DFT results

Task: estimate the DFT (r2SCAN) result for GeLi₂SSe₃Sn (Cm) (remark: doubtful: the cell and its end members may not have kept one structure).
Answer: mixing enthalpy with respect to Cm Li₂SnGeS₄ and Cm Li₂SnGeSe₄ -0.661 meV atom⁻¹